First-principles data

the Ru vacancy on Al/Ru-terminated Os2Al3-type Ru2Al3(110), ideal cut / RPBE (remark: the same calculation in r2SCAN missed its lab check on pure metals' adatoms; this ideal face wouldn't be stable in equilibrium; uses lower magnetic states in which it wasn't relaxed) / activation energy for migration along [-110]: 1.70 eV / ΔEf + ΔEm for diffusive transport along [-110], stoichiometric crystal at 300 °C: 2.18 eV